First-principles data

Task: estimate the DFT (r2SCAN) result for rhombohedral CoFe3Ta2 (space group No. 166) (remark: metallic, and in good metals electrons carry most of the heat).
Answer: Pugh's ductility index (B/G) 2.43, longitudinal sound velocity vL 5.05 km/s, transverse speed of sound 2.60 km/s, Debye-averaged speed of sound 2.91 km/s, Debye temperature 368 K and minimum phonon thermal conductivity 1.0 W/(m·K)

Q: What does r2SCAN+rVV10 give for monoclinic Pd3Ta4S16 (space group No. 12)?
A: The formation enthalpy is -0.75 eV per atom.